DFT results

Ir₂PtTi₃ in #123 by PET-OMAD-S (machine-learned potential) -> E_f -0.87 eV atom⁻¹
Cu3AgSi2Se6 in P1 by PBEsol -> E_f -0.25 eV atom⁻¹
perovskite O₃ScY by r2SCAN -> E_f -3.87 eV atom⁻¹
AlInN₃Sc in #156 by r2SCAN -> E_f -1.10 eV atom⁻¹
Ag₂CdGeS₂SeTe in #1 by PBEsol -> E_f -0.25 eV atom⁻¹
Ba₂CuMg in #160 by SCAN -> E_f -0.01 eV atom⁻¹
Rh₇Sn in #225 by r2SCAN -> E_f -0.14 eV atom⁻¹
LaRbSeTe in #160 by PET-OMAD-S (machine-learned potential) -> E_f -1.51 eV atom⁻¹
BaCaGe₄Ni₂Ru₂ in #21 by optB88-vdW (remark: doubtful: it includes the strain energy of another functional's geometry) -> E_f -0.46 eV atom⁻¹
Sn2Ge9C in P3m1 by r2SCAN -> E_f 0.31 eV atom⁻¹
InKNbTe₄Tl in #23 by LDA (remark: doubtful: it includes the strain energy of another functional's geometry) -> E_f -0.33 eV atom⁻¹
N₅Ti₂W₃ in #187 by PBEsol -> E_f -1.01 eV atom⁻¹
Ba3BeN2S in P4/mmm by MACE-MPA-0 (machine-learned potential) -> E_f -0.94 eV atom⁻¹
GdO₂Sc in #166 by r2SCAN -> E_f -3.08 eV atom⁻¹
Mo₃Ni in #65 by LDA -> E_f 0.03 eV atom⁻¹
CaSiZn in #129 by PET-OMAD-S (machine-learned potential) -> E_f -0.44 eV atom⁻¹
Bi2InSbSe6 in Pm by PET-OMat-S (machine-learned potential) -> E_f -0.36 eV atom⁻¹
Ag₃Pd₂ in #166 by r2SCAN -> E_f -0.07 eV atom⁻¹
Hg3ZnSeTe3 in Cm by MACE-MPA-0 (machine-learned potential) -> E_f -0.27 eV atom⁻¹
CoCuRhTa in #216 by HSE06 -> E_f -0.19 eV atom⁻¹
Ga₂LaSc₂ in #139 by rVV10 (remark: doubtful: it includes the strain energy of another functional's geometry) -> E_f -0.47 eV atom⁻¹
BaPdAlSi2 in I4mm by PBEsol -> E_f -0.54 eV atom⁻¹
CdHgSe₂ in #8 by PBEsol -> E_f -0.38 eV atom⁻¹
AlCuRh in #164 by r2SCAN-L -> E_f -0.56 eV atom⁻¹